- Cs2SbBr6 (space group Fm-3m): r2SCAN+rVV10 quadrupolar coupling at the ¹²¹Sb nucleus 0.00 mm/s
- O7PSSb (space group P1): r2SCAN+rVV10 quadrupolar coupling at the ¹²¹Sb nucleus 10.92 mm/s
- Rb2NaSbCl6 (space group Fm-3m): r2SCAN+rVV10 quadrupolar coupling at the ¹²¹Sb nucleus 0.00 mm/s
- Gd2SbO4Br (space group P4/mmm): r2SCAN+rVV10 quadrupolar coupling at the ¹²¹Sb nucleus 0.76 mm/s